First-principles data

[PBEsol on HSE06 geometries] m-zirconium(IV) oxide, Nb_Zr-Sc_Zr associate, charge -1, spin 1/2, about C1 symmetry, nucleus: Zr with 7 O at 2.04 to 2.29 Å, 3.41 Å from the atom with the most spin (remark: not checked against measurements): quadrupole coupling eQVzz/h of ⁹¹Zr = -23.6 MHz
[DD-PBE0 on HSE06 geometries] ordered Hf0.5Zr0.5O2 in #7, Ag_Hf defect, polar orthorhombic phase, Hf and Zr in alternate (001) planes, charge +1, spin 1, about C1 symmetry, nucleus: Zr with 7 O at 2.02 to 2.26 Å, 4.37 Å from the atom with the most spin (remark: not checked against measurements; a lower, rearranged state exists): quadrupole coupling eQVzz/h of ⁹¹Zr = -36.8 MHz
[PBEsol on HSE06 geometries] ZrSiO4 in I41/amd, La on Zr's site next to interstitial H, charge -1, spin 1/2, about C1 symmetry, nucleus: Zr with 8 O at 2.15 to 2.36 Å, with the most spin (remark: not checked against measurements; this charge is never the stable one): quadrupole coupling eQVzz/h of ⁹¹Zr = -38.0 MHz
[r2SCAN on HSE06 geometries] beta-Ga2O3 in C2/m, Zn on Ga's site next to Zr on Ga's site, charge +1, spin 1/2, on the Ga site with 4 O at a mean 1.84 Å and the Ga site with 6 O at a mean 2.00 Å, about C1 symmetry, nucleus: Zr with 6 O at 1.97 to 2.21 Å, part of the defect, 4.67 Å from the atom with the most spin: quadrupole coupling eQVzz/h of ⁹¹Zr = -42.7 MHz, net spin on the atom (in its Voronoi cell) = 0.000 electrons
[PBEsol on HSE06 geometries] wurtzite AlN in P63mc, Ca on Al's site next to Zr on Al's site, charge -1, spin 1/2, about Cs symmetry, nucleus: Zr with 5 N at 2.07 to 2.73 Å, part of the defect and with the most spin (remark: not checked against measurements): quadrupole coupling eQVzz/h of ⁹¹Zr = -12.6 MHz
[DD-PBE0 on HSE06 geometries] alpha-aluminum(III) oxide in #167, N_O-Zr_Al associate, charge +1, spin 1/2, about C1 symmetry, nucleus: Zr with 5 O at 1.97 to 2.17 Å and 1 N at 2.18 Å, part of the defect, 2.18 Å from the atom with the most spin: quadrupole coupling eQVzz/h of ⁹¹Zr = -39.2 MHz, net spin on the atom (in its Voronoi cell) = 0.016 electrons
[PBEsol on HSE06 geometries] cubic Y2O3 in Ia-3, Si on Y's site next to Zr on Y's site, charge +1, spin 1/2, on the Y site with 6 O at a mean 2.28 Å and the Y site with 6 O at a mean 2.28 Å, about C1 symmetry, nucleus: Zr with 6 O at 2.05 to 2.76 Å, part of the defect and with the most spin (remark: not checked against measurements; this charge is never the stable one): quadrupole coupling eQVzz/h of ⁹¹Zr = -52.8 MHz
[r2SCAN on HSE06 geometries] α-quartz silicon(IV) oxide in #154, Zr_Si-Zr_Si associate, charge -1, spin 1/2, about C1 symmetry, nucleus: Zr with 4 O at 1.97 to 1.99 Å, part of the defect and with the most spin (remark: not checked against measurements; a lower, rearranged state exists): quadrupole coupling eQVzz/h of ⁹¹Zr = 55.7 MHz
[HSE06] monoclinic hafnium(IV) oxide, Zr_Hf-Cu_i associate, charge 0, spin 1/2, about C1 symmetry, nucleus: Zr with 7 O at 2.10 to 2.32 Å and 1 Cu at 2.55 Å, part of the defect and with the most spin (remark: not checked against measurements; this charge is never the stable one): quadrupole coupling eQVzz/h of ⁹¹Zr = 15.9 MHz, field-gradient asymmetry η = 0.39